Simulation summary

CaYRh₂ (Fm3̄m, no. 225), on the lattice of CaYPt2
functional: r2SCAN meta-GGA
calculated energy gap: 0.00 eV

ZrMoN (P4/nmm, no. 129), +0.5% uniaxial strain along [110]
functional: r2SCAN meta-GGA
calculated energy gap: 0.00 eV